Within SevenNet-l3i5 (machine-learned potential), LiSrGaP₂ (I4̄m2) (uniaxial strain ∥ [110]: -1%) is found to have an E_strained − E_unstrained of 0.340 meV per atom and a σ_uniaxial (tensile > 0) of -0.554 GPa.